First-principles data

OsPS [P2₁/c] by DFT (r2SCAN) => ε_∞ 15.14, wavenumber of the softest optical phonon 148 1/cm, max. Gamma-point phonon frequency (incl. LO/TO splitting) 513 1/cm, greatest of the three principal refractive indices 3.96, mean Born effective charge Z* of osmium -5.15 e